DFT results

When RhAl (space group Pm-3m) (0.2 at.% excess Rh) is calculated with RPBE + dilute-defect thermodynamics (remark: the same calculation in r2SCAN missed its lab check on diffusion in compounds; a lower path may exist), the Arrhenius activation energy of diffusion by Al interstitials at 300 °C, including defect formation and migration is 8.11 eV.